First-principles data

crystal	system	functional	remark	O 1s binding energy shift without final-state effects, relative to the O average in the defect-free film [eV]	O 1s binding energy shift in the initial-state approximation, relative to the same atom without the defect [eV]
amorphous InGaZnO4	O atom (bonded to 1 In, 1 Ga and 1 Zn; 3.76 Å from the defect) at interstitial H (charge -1; as a hydroxyl; nearest metals Zn at 2.5 Å, Ga at 2.7 Å, Zn at 2.7 Å, In at 2.8 Å and Zn at 2.8 Å)	r²SCAN	not checked against measurements; a learned potential made the glass; metals trap two of the electrons, and in HSE06 such forms are almost never as stable as charge +1; includes a lasting rearrangement of the glass; without the cell's charged background, about 0.2 eV higher per unit of positive charge; with the core hole its sign may differ	0.06	0.12